DFT results

Within r2SCAN+U, MnGe2F6 in P21/c is found to have a gap slope with pressure of -50.1 meV/GPa, a calculated gap slope with log volume of 0.49 eV, a calculated least direct gap slope with log volume of 0.47 eV, a log moment slope with log volume of 0.00 and a hydrostatic bulk modulus of 9.7 GPa. silver indium chloride (AgInCl5) in C2/c was studied in r2SCAN+rVV10, where its energy of formation equals -1.02 eV per atom.